Computed values

At the DFT-HSE06 level, the (22-3) surface of Ca2W3O8 in Cm (ending in Ca2WO4 (out of Ca2W3O8) over Ca2W3O8, from the bulk band edges) shows a CBM depth below vacuum of 2.1 eV. At the r2SCAN+rVV10 level, the (110) surface of Ba4GeSiS8 in Pmc21 (ending in 2 Ba over S, from the bulk band edges) shows a CBM depth below vacuum of 2.0 eV.